Calculations on the point defect Ti(Al) in Ga7AlAs8 (space group F-43m) (ordered alloy, under the most favorable growth conditions for the defect, Δμ_Ti = -2.13 eV and Δμ_Al = -1.25 eV relative to the elemental phases) with r2SCAN with HSE06 band edges (remark: not checked against measurements) yield a formation energy with Fermi level at valence band top (charge +1) of 1.09 eV, a formation energy with Fermi level at valence band top (charge 0) of 1.71 eV, a formation energy with Fermi level at valence band top (charge -1) of 2.96 eV and a formation energy with Fermi level in mid gap of 1.71 eV.
Calculations on Li(Ga)–Cl(O) in monoclinic Ga2O3 (charge 0, spin 1/2, on the Ga site with 4 O at a mean 1.84 Å and the O site with 3 Ga at a mean 1.91 Å, about C1 symmetry, nucleus: Ga with 4 O at 1.83 to 1.86 Å, 3.28 Å from the atom with the most spin) with hybrid DFT (HSE06) (remark: the isotropic part lacks core polarization) yield an isotropic ⁶⁹Ga hyperfine coupling a of -19.1 MHz and an axial ⁶⁹Ga hyperfine coupling b (A∥ = a + 2b) of 0.47 MHz.
Calculations on chlorine loss from adsorbed SiClI2 (SiClI2* → SiI2* + Cl*) on the Ni/Si-terminated NiSi(010) slab with bulk axes b < a < c with r2SCAN+rVV10//rev-vdW-DF2 (remark: the same calculation in rev-vdW-DF2 missed its lab check) yield an activation barrier from the adsorbed reactant of 0.50 eV.
Calculations on Na-doped ZnSe (F-43m, 6.9×10²⁰ cm⁻³, 3.12% of Zn sites substituted) (regularly spaced neutral dopants, constrained to the pristine r2SCAN cell, no SO coupling) with TASK on r2SCAN geometries (remark: the same calculation in HSE06 missed its lab check) yield a theoretical change in the band gap (undoped host with as many holes in jellium) of 0.019 eV, a rise of the absorption edge (undoped host with as many holes in jellium) of 0.291 eV, an optical effective mass (undoped host with as many holes in jellium) of 0.697 m_e and a unscreened plasma energy (undoped host with as many holes in jellium) of 1.17 eV.
With hybrid DFT (HSE06), we obtain for an O vacancy near the o-Hf0.5Zr0.5O2(100)/a-Al2O3 interface (o-Hf0.5Zr0.5O2, 2.1 Å from interface 2, 1×Hf + 2×Zr coordination) (remark: one site in one model; a metastable level; this method missed its lab check; includes rebonding) a vertical level above valence band of orthorhombic Hf0.5Zr0.5O2 (charge -2 to -1) of 4.15 eV, a relaxation energy after the vertical transition (charge -2 to -1) of 0.90 eV and a mass-weighted displacement ΔQ between the charge states (-1/-2) of 5.4 amu^½ Å.
With LAK on r2SCAN geometries, we obtain for an O atom (neighbours Zn at 1.87 Å (which has 4 O), Zn at 1.97 Å (4 O), Zn at 2.03 Å (4 O), In at 2.23 Å (5 O); 3.72 Å from the defect) at an O vacancy (charge +2; the missing O was bonded to 1 In and 3 Zn; nearest metals Zn at 2.0 Å, Zn at 2.0 Å, In at 2.4 Å, Zn at 2.5 Å and Zn at 2.9 Å) in amorphous In-Ga-Zn oxide (In:Ga:Zn = 1:3:6) (remark: such values missed their lab check; a learned potential made the glass) a quadrupole coupling C_Q of ¹⁷O of 2.23 MHz and a field-gradient asymmetry η of 0.76.
Calculations on Cl loss from SiCl3N(C(CH3)(NCH3))(CH3)* to give SiCl2N(C(CH3)(NCH3))(CH3)* + Cl* on the Co/Si-terminated (110) facet of CoSi2 with RPBE//rev-vdW-DF2 (remark: a lower, chelated state may have been missed; the saddle is mainly another motion than the bond's breaking; the reactant is unbound in this method, so this means little) yield an activation barrier from the adsorbed reactant of 1.20 eV.
With DFT (r2SCAN), we obtain for an O atom (bonded to 2 In and 2 Zn; 3.86 Å from the defect) at interstitial H (charge +1; as a hydroxyl; nearest metals Zn at 2.5 Å, In at 2.6 Å, Zn at 2.7 Å, Ga at 2.9 Å and Zn at 2.9 Å) in amorphous In-Ga-Zn oxide (In:Ga:Zn = 2:1:1) (remark: such values missed their lab check; a learned potential made the glass; includes a lasting rearrangement of the glass) a quadrupole coupling C_Q of ¹⁷O of 3.19 MHz and a field-gradient asymmetry η of 0.77.
Calculations on Ti(Hf)–P(Si) in hafnon (HfSiO4) (charge -1, spin 1, about Cs symmetry, nucleus: Si with 4 O at 1.60 to 1.63 Å, 3.51 Å from the atom with the most spin) with hybrid DFT (HSE06) (remark: the isotropic part lacks core polarization) yield a principal ²⁹Si hyperfine value (smallest in size) of -3.70 MHz, a principal ²⁹Si hyperfine value (middle in size) of -4.39 MHz and a principal ²⁹Si hyperfine value (largest in size) of -5.17 MHz.
With one-shot HSE06 on r2SCAN+rVV10 orbitals and geometries, we obtain for a free-standing ZrO2 slab (parent phase: polar orthorhombic Pca21, orientation: (100), cation layers: 6) (P along c, 1×2 supercell, clean faces, 1 Hf_Zr per 51 Å² cell, dopants in the subsurface cation layer) (remark: not checked against measurements; the doped film is only metastable) a solution energy (taking up monoclinic HfO2 and giving off monoclinic ZrO2) of 0.035 eV per Hf.
With HSE06 on r2SCAN geometries, we obtain for an O atom (bonded to 2 In and 1 Ga; to 1 In and 2 Ga without the defect; 2.34 Å from the defect) at an O vacancy (charge +2; the missing O was bonded to 2 In and 1 Ga; nearest metals In at 2.3 Å, Ga at 2.7 Å, In at 2.8 Å, Ga at 3.1 Å and Ga at 3.3 Å) in amorphous In-Ga-Zn-O (In:Ga:Zn = 1:4:1) (remark: such values missed their lab check; a learned potential made the glass) a quadrupole coupling C_Q of ¹⁷O of 4.20 MHz.
With PBEsol on HSE06 geometries, we obtain for Si(Hf)–N(O) in ferroelectric orthorhombic HfO2 (charge 0, spin 1/2, on the O site with 3 Hf at a mean 2.10 Å, about C1 symmetry, nucleus: N with 1 Si at 1.83 Å and 2 Hf at 2.24 to 2.29 Å, part of the defect and with the most spin) (remark: this charge is never the stable one; the electron may be partly the host's own) an isotropic ¹⁴N hyperfine coupling a of 19.8 MHz, an axial ¹⁴N hyperfine coupling b (A∥ = a + 2b) of 34.8 MHz, a quadrupole coupling eQVzz/h of ¹⁴N of 4.44 MHz and a net spin on the atom (in its Voronoi cell) of 0.765 electrons.
Calculations on LiF (space group Fm-3m) (under uniaxial tension along [111], all other stress components relaxed) with HSE06 on r2SCAN geometries (remark: the same calculation in r2SCAN missed its lab check; in r2SCAN an instability sets in before the peak) yield an ideal tensile strength (estimated at r2SCAN's peak strain) of 37.5 GPa.
With harmonic transition-state theory on RPBE//rev-vdW-DF2, we obtain for decomposition of surface-bound Ru(cyclo-CCHCHCHCH)(C2H5)(CO)2 to adsorbed Ru(C2H5)(CO)2 and adsorbed cyclo-CCHCHCHCH on ruthenium (10-11) (remark: a ligand is bound by another atom than usual; an adsorbate's ring lies on the surface, and has nearly left its metal) a log10 of the forward rate constant in s⁻¹ (200 °C) of 7.6, a log10 of the forward rate constant in s⁻¹ (300 °C) of 8.8 and a log10 of the forward rate constant in s⁻¹ (400 °C) of 9.6.
Calculations on the step Rh(acac)3* → Rh(acac)2* + acac* on the (111) face of rhodium precovered by 3.8 CO adsorbates per nm² (1.57 nm² cell, acac: acetylacetonate) with harmonic transition-state theory on rev-vdW-DF2 (remark: this method missed its lab check on clean surfaces' barriers; any barrier to entering the layer is left out; DFT didn't follow the whole path; may be too fast, as any rise to the separated fragments isn't counted) yield a log10 of the reaction probability per collision from the gas (300 °C, if the layer doesn't block it) of 0.0.
With ωB97X-D3(BJ), we obtain for the first-order saddle point of the gas-phase silylation reaction Hf(N(CH3)2)4 + SiH2Cl2 -> Hf(N(CH3)2)3(SiHCl2) + HN(CH3)2 (singlet channel, step 2 out of 2) a Hf-N distance (bond that the reaction breaks) of 2.48 Å, a Hf-N Mayer bond order (bond that the reaction breaks) of 0.32, a H-Si distance (bond that the reaction breaks) of 2.50 Å, a H-Si Mayer bond order (bond that the reaction breaks) of 0.11, a Hf-Si distance (bond that the reaction forms) of 3.53 Å and a Hf-Si Mayer bond order (bond that the reaction forms) of 0.13.
Calculations on planar-constrained hexagonal h-AlN with 12.5% of the cations replaced by Li and 25% by Si (no applied stress, one SQS realization with cell contents Al30Si12Li6N48) with DFT (LDA) (remark: not checked against measurements) yield an energy relative to the wurtzite phase of 182.0 meV per formula unit.
With hybrid DFT (HSE06), we obtain for a near-interface Si vacancy in SiO2/Si(111) (d = 4.0 Å into Si from interface 1, 4 bonded Si neighbours) (remark: one site in one model; one charge is only metastable; a nearby site is lower; a lower state of another sort isn't counted; this method missed its lab check) a vertical level above valence band of Si (charge +2 to +1) of -0.18 eV, a relaxation energy after the vertical transition (charge +2 to +1) of 0.15 eV and a mass-weighted displacement ΔQ between the charge states (+2/+1) of 2.3 amu^½ Å.
With DFT (PBEsol), we obtain for polar orthorhombic (Pca21) ZrO2 with Y on 6.25% of the cation sites and V on 6.25% of the cation sites (stress-free, one quasi-random Zr28Y2V2O64 cell) (remark: linear only in small fields) a mean static permittivity (at fixed strain) of 34.5, a static permittivity along the long axis a (at fixed strain) of 34.4, a static permittivity along b (at fixed strain) of 31.7 and a static permittivity along the polar axis c (at fixed strain) of 37.4.
Calculations on HfO2:La (Pca2₁, 6.25% cation-site substitution, 1.56% of O sites vacant for charge balance) ((111) film, ε_xx = ε_yy = +3%, single SQS cell (Hf30La2O63)) with DFT (PBEsol) (remark: not checked against measurements) yield a mean static permittivity (at fixed strain) of 30.8, a static permittivity normal to the film (at fixed strain) of 28.7, a mean optical permittivity of 5.07, a static permittivity along the long axis a (at fixed strain) of 23.0, a static permittivity along b (at fixed strain) of 31.9 and a static permittivity along the polar axis c (at fixed strain) of 37.6.
With DD-PBE0 on HSE06 geometries, we obtain for Ti(Si)–Mg(Si) in 4H-SiC (space group P6_3mc) (4H polytype, charge 0, spin 1, on the quasi-cubic site of Si and the quasi-cubic site of Si, about C1 symmetry, nucleus: Si with 4 C at 1.84 to 1.88 Å, 3.78 Å from the atom with the most spin) (remark: the ground state is unsure; the isotropic part lacks core polarization) an isotropic ²⁹Si hyperfine coupling a of 12.4 MHz and an axial ²⁹Si hyperfine coupling b (A∥ = a + 2b) of 0.24 MHz.
Calculations on a shorted capacitor of polar (Pca21) Hf0.5Zr0.5O2 (001) between W(110) electrodes (8 cation planes thick, ordered alloy, bcc W strained to fit the film, abrupt single-domain model, polarization counted from cubic fluorite, with W in place of all the outermost cations and 1 O added for each outermost cation at its top interface, polarized toward the top interface) with LDA on r2SCAN+rVV10 geometries (remark: not checked against measurements) yield an out-of-plane electric field in the film (negative if it opposes the polarization) of 0.0 MV/cm.
With LDA + Kubo-Greenwood on PBEsol geometries, we obtain for Ni30Al45C25 as a non-crystalline solid (rapidly cooled from the melt, vibrations excluded) (remark: the same calculation in r2SCAN missed its lab check on glasses; some light atoms bonded to each other; not fully relaxed; a learned potential made the glass) a residual resistivity of 235 μΩ cm.
Calculations on Rh migration by the vacancy mechanism in TiSi2 (space group Fddd) (starting from Rh on Si's site and a vacancy of Si, whose lowest pair has Rh moved to Ti's site, axes a < b < c) with PBEsol on r2SCAN geometries (remark: not checked against measurements; activation energies built on it missed their lab check) yield a migration barrier (in all three dimensions) of 1.52 eV and a top of the highest hop in which the guest moves (above the lowest guest-vacancy pair) of 1.58 eV.